## SiO2 (C2221), (110) surface, 4.3 Å film
LDA results
average distance from each atom to its closest neighbor: 1.627 Å
slab thickness d between the centres of the outermost atoms: 2.206 Å
separation of the closest pair of atoms: 1.609 Å

## 4H-NbSe2 (P-6m2), sheet, 2 layers
r2SCAN+D3(BJ) results
average distance from each atom to its closest neighbor: 2.597 Å
thickness excluding van der Waals radii: 9.652 Å
mean interlayer distance: 6.322 Å

## CoPtSi₂ (cobalt platinum silicide) (Pmc2₁, no. 26), (010) slab, 11.8 Å thin film
PBEsol results
average distance from each atom to its closest neighbor: 2.280 Å
slab thickness d between the centres of the outermost atoms: 10.51 Å
separation of the closest pair of atoms: 2.247 Å

## InGa2PSb2 (I-4m2), (100) surface, 8.5 Å film
PBEsol results
average distance from each atom to its closest neighbor: 2.535 Å
slab thickness d between the centres of the outermost atoms: 7.090 Å
separation of the closest pair of atoms: 2.334 Å

## AgTcO4 (I41/a), (001) surface, 11.1 Å film
LDA results
average distance from each atom to its closest neighbor: 1.831 Å
slab thickness d between the centres of the outermost atoms: 10.26 Å
separation of the closest pair of atoms: 1.703 Å

## Al₂CoCu intermetallic (P4/mmm, no. 123), (110) slab, 8.0 Å thin film
PBEsol results
average distance from each atom to its closest neighbor: 2.437 Å
slab thickness d between the centres of the outermost atoms: 6.247 Å
separation of the closest pair of atoms: 2.352 Å

## Lu2 O7 Si2 (110) (C2/m, no. 12), 15.8 Å thin film
PBEsol results
average distance from each atom to its closest neighbor: 1.730 Å
slab thickness d between the centres of the outermost atoms: 14.81 Å
separation of the closest pair of atoms: 1.618 Å

## theta-Al₂Cu (101), 7.5 Å thin film
PBEsol results
average distance from each atom to its closest neighbor: 2.496 Å
slab thickness d between the centres of the outermost atoms: 6.208 Å
separation of the closest pair of atoms: 2.437 Å